First-principles data

Within r2SCAN, a neutral N vacancy (site 2 of 4) in ordered Zr0.625Ti0.375N in No. 35 (32-atom cell, from the pure elements) is found to have an E_form of 3.2 eV.

The (110) surface of PtNi5 in P4/mmm (10.9 Å film) was studied in HSE06, where its total magnetic moment per atom equals 0.8 Bohr magnetons per atom.

MnBe5Te6 in No. 8 was studied in HSE06, where its avg. distance from Be to its 4 NNs equals 2.458 Å and its avg. distance from Mn to its 4 NNs equals 2.693 Å.

Within N12, ordered Zr0.5Ti0.5AsTe0.25Se0.75 in No. 5 (remark: doubtful: it includes the strain energy of another functional's geometry) is found to have a ZrTiAs2Te2–ZrTiAs2Se2 mixing energy (Imm2 endmembers as reference) of 14.24 meV/atom.

Within r2SCAN+SOC, La3IrPd2Sn3 (10-10) in No. 189 (6.5 Å film) (remark: doubtful: it includes the strain energy of another functional's geometry) is found to have a specific surface energy of 1.1 J/m2.

platinum digermanide (311) in No. 225 (9.0 Å film) was studied in r2SCAN, where its average nearest-neighbour interatomic distance equals 2.533 Å, its distance between the top and bottom atomic planes of the slab equals 7.899 Å and its separation of the closest pair of atoms equals 2.442 Å.

Within PBEsol, BeZnSe2 (010) in No. 26 (13.2 Å film) is found to have a specific surface energy of 0.5 J/m2.

Ge substituting for Si in a sheet of SiP (1 in 32) was studied in PBEsol, where its E_vac − E_CBM equals 4.6 eV.

Cl substituting for Se in rocksalt magnesium selenide in No. 225 (1 in 27) was studied in HSE06 (remark: doubtful: it includes the strain energy of another functional's geometry), where its substitution energy equals 0.7 eV.

MnPd2In (110) in No. 225 (4.5 Å film) was studied in PBEsol+DMFT, where its calculated bandgap energy equals 0.0 eV.

8H polytype of cadmium(II) iodide in No. 156 was studied in r2SCAN+D3(BJ), where its lattice parameter a equals 4.256 Å and its c lattice constant equals 27.70 Å.

La3Rh2PtSn3 in No. 189 was studied in r2SCAN, where its atomic volume equals 23 Å³ per atom.

Nb8In in No. 139 was studied in PBEsol, where its compression modulus equals 170 GPa.

Zr2B (11-20) in No. 160 (6.3 Å film) was studied in PBEsol (remark: doubtful: the cells may differ in a second way, such as a distortion that only some of them made, so their differences needn't come from the stated change), where its work function φ equals 3.3 eV.

Within rVV10, a two-dimensional (2D) nanosheet of SnZrBr6 in No. 12 (1 layer) is found to have a cleavage energy of 0.3 J/m2.

A neutral Mg vacancy in CaMg2Zn9 in No. 12 (36-atom cell) was studied in LDA, where its DOS within ~0.4 eV of EF equals 0.282 states/eV per atom.

Within HSE06, Ag2GaBO4 (100) in No. 82 (9.7 Å film) is found to have a specific surface energy of 1.1 J/m2.

Y3PdCu2 (110) in No. 123 (9.7 Å film) was studied in rVV10, where its DOS within ~0.2 eV of EF equals 0.870 states/eV per atom.

A neutral O vacancy (next to 1 Bi and 3 Pb) in PbBiO2F in No. 11 (30-atom cell) was studied in r2SCAN, where its mean outward relaxation of the nearest neighbours around the defect equals -0.055 Å and its greatest distance moved by any host atom equals 0.309 Å.

Within r2SCAN, Rh2NiAl3 (101) in No. 123 (11.2 Å film) is found to have a DOS within ~0.2 eV of EF of 0.509 states/eV per atom.

Sb2CrS6 in No. 12 was studied in rVV10, where its E_f equals -0.4 eV/atom.

Within MACE-MPA-0 (machine-learned potential), RuIrO4 in No. 109 is found to have a Voigt–Reuss–Hill shear modulus of 82.02 GPa, a VRH-averaged elastic modulus E of 221.7 GPa, a highest phonon frequency at q = 0 for the cell used in the calculation of 625.1 1/cm, a RuO2–IrO2 mixing energy (P42/mnm endmembers as reference) of -6.221 meV/atom, a νH of 0.351 and a polycrystalline P-wave velocity of 6.315 km/s.

A neutral Sc-on-Se antisite in ScSeS in No. 12 (36-atom cell, from the pure elements) was studied in HSE06 (remark: doubtful: it includes the strain energy of another functional's geometry), where its E_form equals -1.0 eV.

Within SevenNet-0 (machine-learned potential), a neutral interstitial F atom in In3PAs2 in No. 186 (36-atom cell, from the pure elements) is found to have an E_form of -2.6 eV.